Computed values

| crystal | symmetry | measured | method | heat of formation [eV atom⁻¹] |
|---|---|---|---|---|
| YIr3GaSi | #187 | - | r²SCAN | -0.9 |
| BaCaP | #62 | - | LDA | -0.9 |
| Ba3Nb2O8 | #166 | - | r²SCAN | -2.7 |
| YZrSb | #129 | - | r2SCAN+rVV10 | -1.0 |
| PbBiAuF8 | #82 | - | r²SCAN | -2.0 |
| RbZn2Sb2 | #139 | - | r²SCAN | -0.3 |
| HfRuBe2 | #63 | - | r²SCAN | -0.3 |
| Ba2CuAsS | P63/mmc | - | r²SCAN | -1.5 |
| WSI4 | #79 | - | r2SCAN+rVV10 | -0.2 |
| Y2GeI2 | #166 | - | rev-vdW-DF2 | -1.3 |
| Sr3SnSeS3 | #160 | - | HSE06 | -1.8 |
| Zr3Nb2Si3C | #193 | - | r²SCAN | -0.9 |
| NaPaKr2Cl6 | #164 | - | r2SCAN+rVV10 | -1.7 |
| BaZn2 | #74 | - | GGA-PBE | -0.2 |
| Ni2FeSi | P4/mmm | - | r²SCAN | -0.3 |
| K2Au5P2 | R-3m | - | r²SCAN | -0.2 |
| GaSn2TaO6 | #146 | - | r2SCAN+rVV10 | -2.2 |
| Rb3Nb3O6(BO3)2 | P31m | - | r²SCAN | -2.7 |
| SrAg4Sb2 | R-3m | - | r²SCAN | -0.4 |
| CaYbZnBiAs | #36 | - | HSE06 | -0.9 |
| Ca2Pd2Hg | Immm | - | r²SCAN | -0.7 |
| Li2PtH4 | #136 | - | r2SCAN+rVV10 | -0.5 |
| 1T-tantalum disulfide | #164 | TaS2 (phase not stated): formation enthalpy = -84.6 kcal/mol (298 K) | optB86b-vdW | -1.1 |
| KAgO2 | #63 | - | r²SCAN | -0.8 |
| ZrPtP | #187 | - | GGA-PBEsol | -1.2 |
| WAl3B8 | #191 | - | r²SCAN | 0.0 |
| K2HgCdSb2 | P-4m2 | - | r2SCANh | -0.5 |
| Hf2SeBr5 | #8 | - | rev-vdW-DF2 | -1.3 |
| bismuth niobate | #119 | - | r²SCAN | -2.2 |
| SnGe2O6 | P-31m | - | HSE06 | -1.7 |
| Li5BCH2 | #164 | - | r²SCAN | -0.3 |
| HfTiMo | Imma | - | r²SCAN | -0.1 |